Formula & Symmetry & Functional & max. atomic spin moment m$_{s}$ [μ_B] \\
\hline
Y2MnAuC & P4/mmm & HSE & 3.497 \\